Calculated properties

Task: estimate the HSE06 hybrid DFT result for HgIn4Ge4Si5As6 (Cc).
Answer: calculated least direct gap 0.93 eV